First-principles data

HSE06 on r2SCAN geometries gives an O atom (bonded to 3 Ga; 2.92 Å from the defect) at an O vacancy (charge 0; the missing O was bonded to 3 Ga; nearest metals Ga at 1.6 Å, Ga at 1.7 Å, Ga at 2.3 Å, Ga at 2.9 Å and Ga at 3.1 Å) in amorphous In-Ga oxide (In:Ga = 1:2) (remark: such values missed their lab check; a learned potential made the glass) a C_Q (e²qQ/h) of ¹⁷O of 4.99 MHz.

HSE06 on r2SCAN geometries gives an O atom (bonded to 3 In and 1 Zn; 1.81 Å from the defect) at interstitial H (charge -1; as a hydroxyl; nearest metals Zn at 2.3 Å, Zn at 2.4 Å, Zn at 2.5 Å, Zn at 2.6 Å and In at 2.8 Å) in a-In–Ga–Zn–O with cation ratio In:Ga:Zn = 2:1:3 (remark: such values missed their lab check; a learned potential made the glass; metals trap two of the electrons, and in HSE06 such forms are almost never as stable as charge +1; includes a lasting rearrangement of the glass; the sign means little, as η is near 1) a C_Q (e²qQ/h) of ¹⁷O of -1.84 MHz.

r2SCAN gives an O atom (bonded to 2 In and 2 Zn; 3.10 Å from the defect) at an O vacancy with one H 2.3 Å away (charge +1; as H on metal; the missing O was bonded to 1 In, 1 Ga and 1 Zn; the metals nearest to the vacant site are In at 2.1 Å, Zn at 2.4 Å, Ga at 3.3 Å, In at 3.5 Å and Zn at 3.7 Å) in amorphous InGaZnO4 of low density (5.24 g/cm³) (remark: such values missed their lab check; a learned potential made the glass; includes a lasting rearrangement of the glass) a C_Q (e²qQ/h) of ¹⁷O of -2.33 MHz and an asymmetry parameter η of the electric field gradient tensor of 0.56.

r2SCAN gives an O atom (bonded to 3 Ga; 3.50 Å from the defect) at an O vacancy (charge 0; the missing O was bonded to 2 Ga and 1 Zn; nearest metals Ga at 1.4 Å, Ga at 1.6 Å, Zn at 2.4 Å, Ga at 3.1 Å and Ga at 3.3 Å) in amorphous Ga-Zn oxide (Ga:Zn = 2:1) (remark: such values missed their lab check; a learned potential made the glass) a C_Q (e²qQ/h) of ¹⁷O of 5.22 MHz and an asymmetry parameter η of the electric field gradient tensor of 0.15.